r2SCAN meta-GGA predicts that F at an interstitial site in tetragonal barium titanate (remark: the perfect host is probably unstable at 0 K) has a minimum F–Ti interatomic distance in charge state +1 of 2.12 Å and a minimum F–Ti interatomic distance in charge state -1 of 1.94 Å.